{"compound": "trigonal In3GaTeSe3", "space_group": "P3m1, no. 156", "system": "Bi substitutional on Se (Bi_Se) (site 3 of 3), substituted fraction x = 1/12", "method": "PBE+D3(BJ)", "lattice parameter a [Å]": 4.074, "cell length c [Å]": 16.51, "doped-site bond distance d_avg, averaged over the 3 nearest neighbours [Å]": 2.849, "relative change in volume per atom [%]": 1.504}
{"compound": "trigonal MgYAg", "space_group": "P31m, no. 157", "system": "Cu substitutional on Ag (Cu_Ag) (9-fold site), substituted fraction x = 1/9", "method": "r2SCAN", "lattice parameter a [Å]": 7.585, "cell length c [Å]": 4.196, "doped-site bond distance d_avg, averaged over the 9 nearest neighbours [Å]": 2.989, "relative change in volume per atom [%]": -1.024}
{"compound": "monoclinic zirconium disulphide (ZrS2)", "space_group": "P2_1/c, no. 14", "method": "PBEsol", "lattice parameter a [Å]": 6.045, "b-axis length [Å]": 6.342, "cell length c [Å]": 6.303, "ρ [g/cm3]": 4.327, "⟨dNN⟩ [Å]": 2.520, "conventional-cell β [deg]": 99.32, "experiment": "ZrS2 (hexagonal, P-3m1): density 3.82 g/cm³ (theoretical density)"}
{"compound": "IrCo3Si4", "space_group": "R3", "system": "Ni substituting for Co, 8.33% Ni", "method": "r2SCAN", "lattice parameter a [Å]": 6.344, "cell length c [Å]": 7.795, "doped-site bond distance d_avg, averaged over the 13 nearest neighbours [Å]": 2.573, "relative change in volume per atom [%]": 0.221}